Calculations on CH4N5Cl in Cc with r2SCAN+rVV10 yield a CBM effective mass of 3.80 m_e.

With r²SCAN, we obtain for NiPt2 in I4/mmm a Ni 3d PDOS at E_F (states/eV/Ni atom) of 0.95 and a Pt 5d PDOS at E_F (states/eV/Pt atom) of 0.53.

Calculations on SnIrEr in P6̄2m, No. 189 with r²SCAN yield a formation energy from the elements of -0.94 eV per atom.

With r²SCAN, we obtain for CuPtRhSc in Pmmm, No. 47 a Sc 3d orbital occupancy per atom of 1.9, a centroid of the occupied Sc 3d PDOS (E_F = 0) of -2.72 eV, a Rh 4d orbital occupancy per atom of 8.5, a centroid of the occupied Rh 4d PDOS (E_F = 0) of -2.06 eV, a Pt 5d orbital occupancy per atom of 9.0 and a centroid of the occupied Pt 5d PDOS (E_F = 0) of -3.30 eV.

Calculations on InPbBr₂Cl in Cmcm, No. 63 with r2SCAN+rVV10 yield a modulus of the chlorine nuclear quadrupole coupling e²Qq/h of 8.76 MHz and a highest NQR transition frequency for Cl of 4.66 MHz.

Calculations on RhAcF₇ in P2₁, No. 4 with HSE06 yield a calculated minimum direct energy gap of 2.34 eV.

Calculations on NbRbFr₂Te₄ in I4̄2m, No. 121 with r2SCAN+rVV10 shifted to the HSE06 gap yield a refractive index in the long-wavelength limit of 2.34, an electronic dielectric constant of 5.48, a RI at 589 nm of 2.87, a long-wavelength birefringence of 0.022, a birefringence at 589 nm of 0.011 and a direct optical absorption onset E_onset at 1 μm⁻¹ of 1.90 eV.

With r²SCAN, we obtain for YLa₂Ca₂ in P3̄m1, No. 164 a D_calc of 3.77 g/cm^3.

Calculations on C₁₆H₁₆S₈ in P2₁/c, No. 14 with r2SCAN+rVV10 yield a formation energy relative to the convex hull of 331 meV/atom, a cohesive energy of 4.43 eV per atom and a D_calc of 1.50 g/cm^3.

With r2SCAN+SOC, we obtain for AcYK₂Se₄ in P2/m, No. 10 a valence-band spin-orbit splitting Δ_SO of 0.36 eV, a magnitude of the valence-band spin splitting of 0.00 meV, a linear-in-k valence-band spin-splitting parameter of 0.00 eV Å, a conduction-band spin splitting Δ_c of 0.00 meV and a spin-splitting coefficient α_CB of 0.00 eV Å.

With r2SCAN+rVV10, we obtain for Sr4InBi8 in Pmm2 a free-carrier plasma frequency of 3.70 eV, an RMS Fermi velocity of 7.48 ×10⁵ m/s, a figure of merit ρ_0λ of 30.4 ×10⁻¹⁶ Ω m², a lowest Drude plasma frequency of 1.48 eV, a highest plasma frequency ω_p in any direction of 4.60 eV and a ρλ product along the best axis of 22.0 ×10⁻¹⁶ Ω m².

Calculations on Ga₄Cu₃Y in P4/mmm, No. 123 with r²SCAN yield a color coordinate L* of 80, a CIE a* of 1, a CIELAB b* of -2 and a colour coordinate C* (CIELAB) of 3.